Ca6AuAg(100) surface (#139) (t_film = 7.8 Å) was studied in r2SCAN meta-GGA, where its calculated electronic band gap equals 0.00 eV.
Within HSEsol, TlInF3(110) surface (#12) (t_film = 8.4 Å) is found to have a calculated electronic band gap of 3.71 eV.
Within r2SCAN meta-GGA, the (11-20) surface of MgPtO3 (R3c) (5.2 Å film) (remark: doubtful: the gap is so narrow that the bands may be crossed or inverted) is found to have a calculated electronic band gap of 0.07 eV.
Within r2SCAN meta-GGA, Mg5La2Sc(100) surface (#139) (t_film = 5.0 Å) is found to have a calculated electronic band gap of 0.00 eV.
Within HISS+SOC, K5AuCl4(010) surface (#12) (t_film = 6.7 Å) is found to have a calculated electronic band gap of 3.63 eV.
Within HSE06 hybrid DFT, Hf4AlC2Se(11-20) surface (#187) (t_film = 5.0 Å) is found to have a calculated electronic band gap of 0.00 eV.
Within HSE12s, Zr6PtPd(100) surface (#139) (t_film = 9.3 Å) is found to have a calculated electronic band gap of 0.00 eV.
Within HISS, V3Mo2Rh(101) surface (#123) (t_film = 5.7 Å) is found to have a calculated electronic band gap of 0.00 eV.
Within HISS+SOC, KBa2BiO5 (#71) is found to have a calculated electronic band gap of 3.77 eV.
Al5P3As2(100) surface (#5) (t_film = 8.8 Å) was studied in DFT (PBEsol), where its calculated electronic band gap equals 0.43 eV.
YCo2Ga2(100) surface (#139) (t_film = 4.0 Å) was studied in HSEsol, where its calculated electronic band gap equals 0.00 eV.
The (010) surface of CuClI (P-1) (11.7 Å film) was studied in DFT-LDA, where its calculated electronic band gap equals 0.00 eV.
Sc2TeSeCl2 (#15) was studied in CAM-B3LYP, where its calculated electronic band gap equals 4.46 eV.
Within DFT (PBEsol), IrRh2 (#141) is found to have a calculated electronic band gap of 0.00 eV.
Within HSE06 hybrid DFT, Pb2Cd2SnSe5 (#166) is found to have a calculated electronic band gap of 0.85 eV.
YCu4(001) surface (#139) (t_film = 4.4 Å) was studied in HISS, where its calculated electronic band gap equals 0.00 eV.